{"compound": "HfNb", "space_group": "Pm-3m", "method": "DFT-r2SCAN", "net magnetic moment [μB/atom]": 0.00}
{"compound": "Sr₅Ta₄O₁₅", "space_group": "P3̄m1", "method": "r2SCAN+rVV10", "net magnetic moment [μB/atom]": 0.00}
{"compound": "tungstia", "space_group": "P6", "method": "DFT-r2SCAN", "net magnetic moment [μB/atom]": 0.00}
{"compound": "calcium pyrovanadate", "space_group": "Ima2", "method": "DFT-r2SCAN", "net magnetic moment [μB/atom]": 0.00}
{"compound": "NaBeP", "space_group": "P6₃/mmc", "method": "HSE06+D3", "net magnetic moment [μB/atom]": 0.00}
{"compound": "sodium metathioantimonite", "space_group": "C2/c", "method": "r2SCAN+rVV10", "net magnetic moment [μB/atom]": 0.00}
{"compound": "Ba₃HfTa₂Se₉", "space_group": "P6₃/mmc", "method": "r2SCAN+U", "net magnetic moment [μB/atom]": 0.00}
{"compound": "ZrTe", "space_group": "P4/nmm", "method": "r2SCAN+D4", "net magnetic moment [μB/atom]": 0.00}
{"compound": "V₃(O₂)F₁₃", "space_group": "Pnma", "method": "r2SCAN+U+rVV10", "net magnetic moment [μB/atom]": 0.00}
{"compound": "LiBa2InTe3", "space_group": "P3m1", "method": "r2SCAN+rVV10", "net magnetic moment [μB/atom]": 0.00}
{"compound": "W2MnB2", "space_group": "Immm", "method": "DFT-r2SCAN", "net magnetic moment [μB/atom]": 0.41}
{"compound": "Ba₁₆InGa₇Nb₈O₄₈", "space_group": "Fm3̄m", "method": "DFT-r2SCAN", "net magnetic moment [μB/atom]": 0.00}